{"formula": "ordered CdTe0.75Se0.25", "sg": "Cm", "xc": "PET-OMAD-S (machine-learned potential)", "ΔH_f [eV/atom]": -0.41}
{"formula": "InB3P4", "sg": "P-43m", "xc": "PET-OMAD-S (machine-learned potential)", "ΔH_f [eV/atom]": 0.02}
{"formula": "Cu2Ge", "sg": "P4/nmm", "xc": "PET-OMAD-S (machine-learned potential)", "ΔH_f [eV/atom]": 0.01}
{"formula": "Sr2AsBr", "sg": "R-3m", "xc": "WC", "ΔH_f [eV/atom]": -1.80}
{"formula": "In2AlN3", "sg": "P-3m1", "xc": "GGA-PBE", "ΔH_f [eV/atom]": -0.07}
{"formula": "ordered GaP0.5Sb0.5", "sg": "P3m1", "xc": "GGA-PBEsol", "ΔH_f [eV/atom]": -0.17}
{"formula": "LaNi2P2", "sg": "I4/mmm", "xc": "AM05", "ΔH_f [eV/atom]": -1.09}
{"formula": "vacancy-ordered double perovskite cesium hexabromostannate", "xc": "GGA-PBEsol", "ΔH_f [eV/atom]": -1.41}
{"formula": "In2GaPAs2", "sg": "I-4m2", "xc": "LDA", "ΔH_f [eV/atom]": -0.23}
{"formula": "NiAgIr2", "sg": "P4/mmm", "xc": "r²SCAN", "ΔH_f [eV/atom]": 0.45}
{"formula": "HgMg2S3", "sg": "P3m1", "xc": "LDA", "ΔH_f [eV/atom]": -1.09}
{"formula": "ordered Ti0.25Zr0.75N", "sg": "P4/mmm", "xc": "r²SCAN", "ΔH_f [eV/atom]": -1.90}